DFT results

(10-10)-oriented Sc2Co3Ga surface (space group P63/mmc), 8.6 Å film
functional: DFT (PBEsol)
workfunction: 3.5 eV

ordered Ge0.0625Si0.9375 (space group R3), P atom occupying a Si lattice site (site 5 of 7), 1 in 30
functional: GFN1-xTB (tight binding)
mean density of states in a window of roughly ±0.4 eV centred on E_F: 0.245 states/eV per atom

Mg3LaAl8 (space group P3m1), Ge atom occupying an Al lattice site (site 1 of 4), 12.5% Ge
functional: WC
mean density of states in a window of roughly ±0.4 eV centred on E_F: 0.458 states/eV per atom

Fe3PtNi3 (space group I4mm), Mn substituting for Ni (next to 8 Fe and 4 Ni), 1 in 15
functional: r2SCAN meta-GGA
mean density of states in a window of roughly ±0.4 eV centred on E_F: 0.871 states/eV per atom
degree of spin polarisation around E_F: -61.78 %
cell spin magnetic moment: 56.88 μ_B
largest on-site spin moment: 3.324 μ_B

RuCo5Al6 (space group Cmmm)
functional: r2SCAN meta-GGA
volume per atom: 12 Å3/atom

InGa4Al2As7 (space group R3m), Sn substituting for Al (site 2 of 2), 1 in 8
functional: DFT (PBEsol)
calculated E_LUMO − E_HOMO: 0.000 eV

MnFeGa (space group I4mm), neutral antisite Fe on the Mn sublattice, 27-atom cell
functional: DFT (PBEsol)
remark: doubtful
largest on-site spin moment: 1.241 μ_B

Ti4AuC2As (space group P-6m2), neutral As-on-Au antisite, 32-atom cell
functional: DFT (PBEsol)
mean density of states in a window of roughly ±0.4 eV centred on E_F: 0.620 states/eV per atom

(11-20)-oriented Pt2NiSi4 surface (space group R-3m), 7.5 Å film
functional: r2SCAN meta-GGA
workfunction: 5.0 eV

MoRh2Cu (space group I4/mmm), neutral antisite Cu on the Rh sublattice, 32-atom cell
functional: r2SCAN meta-GGA
mean density of states in a window of roughly ±0.4 eV centred on E_F: 0.577 states/eV per atom

strontium arsenide (Sr3As2) (space group P-3m1)
functional: DFT (PBEsol)
average electron effective mass: 0.42 mₑ

MnGa (space group R-3m), Pb substituting for Ga (site 2 of 3), 1 in 13
functional: HSE06 hybrid DFT
remark: doubtful
cell spin magnetic moment: 45.77 μ_B

HfTi2Al2, (100) film, about 7 Å thick (on the ordered crystal's own axes), with In for the outermost Al
functional: WC
mean density of states in a window of roughly ±0.2 eV centred on E_F: 1.155 states/eV per atom

Si6C5Ge (space group Pm), B substituting for C (site 3 of 5), 1 in 10
functional: DFT (PBEsol)
mean density of states in a window of roughly ±0.4 eV centred on E_F: 0.058 states/eV per atom

Ti4MoIr5 (space group P4/mmm)
functional: r2SCAN+SOC
mean density of states in a window of roughly ±0.2 eV centred on E_F: 0.826 states/eV per atom

TaMo2 (space group P-3m1)
functional: r2SCAN meta-GGA
unit-cell parameter a: 4.518 Å
c lattice constant: 5.532 Å

TaSnS4 (space group C2/m)
functional: rev-vdW-DF2
mean density of states in a window of roughly ±0.4 eV centred on E_F: 0.317 states/eV per atom

bismuth ferrite (BiFeO3) (space group R-3c)
functional: WC
calculated band gap: 0.0 eV

(001)-oriented MgAgBi surface (space group P4/nmm), 6.9 Å film
functional: HSE06 hybrid DFT
calculated band gap: 0.0 eV

ordered Hg0.75Zn0.25Te (space group I-42m), Cu atom occupying a Hg lattice site (site 1 of 2), 1 in 12
functional: r2SCAN meta-GGA
energy of substitution: 0.5 eV

ordered WSe0.5Te1.5 (space group Cm)
functional: optB88-vdW
harmonic average of the effective mass of holes over crystal directions: 1.177 mₑ

ZnSe (space group R3m), (11-20) surface, 4.0 Å film
functional: HSEsol
calculated band gap: 3.6 eV
lab value: bulk ZnSe (F-43m): band gap = 2.8 eV (0 K)

GeSiO4 (space group Cmmm), P substituting for O (next to 2 Ge and 1 Si), 1 in 32
functional: HSE06 hybrid DFT
calculated widest DOS gap near the Fermi level E_F: 2.623 eV
calculated E_LUMO − E_HOMO: 2.623 eV
cell spin magnetic moment: 1 μ_B
largest on-site spin moment: 0.436 μ_B

Ba2PbF6 (space group Immm), (100) surface, 4.3 Å film
functional: HISS
calculated smallest direct gap: 6.963 eV

Sr3CaZn2 (space group P4mm), (110) surface, 8.1 Å film
functional: r2SCAN+SOC
remark: doubtful
mean density of states in a window of roughly ±0.2 eV centred on E_F: 0.910 states/eV per atom

SrAuP (space group P-6m2), Ba atom occupying a Sr lattice site (site 1 of 2), 1 in 12
functional: r2SCAN meta-GGA
mean density of states in a window of roughly ±0.4 eV centred on E_F: 0.163 states/eV per atom

Y3Ir7Ni2 (space group C2/m)
functional: vdW-DF3-opt2
mean density of states in a window of roughly ±0.4 eV centred on E_F: 0.812 states/eV per atom

W6Mo (space group C2/m)
functional: PET-OMAD-S (machine-learned potential)
volume per atom: 16 Å3/atom

Cu4MnTe4 (space group I-42m)
functional: vdW-DF2
mean density of states in a window of roughly ±0.4 eV centred on E_F: 0.403 states/eV per atom
degree of spin polarisation around E_F: 49.20 %
largest on-site spin moment: 3.288 μ_B

Ir2Si (space group Fm-3m), As substituting for Si, 1 in 8
functional: DFT (PBEsol)
mean density of states in a window of roughly ±0.4 eV centred on E_F: 0.756 states/eV per atom

NiAgS4 (space group P2/c), neutral S-on-Ni antisite, 24-atom cell, from the pure elements
functional: DFT-LDA
remark: doubtful: it includes the strain energy of another functional's geometry
formation enthalpy: 1.2 eV

Pd2B (space group Pnnm), (010) surface, 7.6 Å film
functional: r2SCAN meta-GGA
average nearest-neighbour interatomic distance: 2.082 Å
z_max − z_min of the slab's atomic positions: 6.333 Å
shortest interatomic distance: 2.056 Å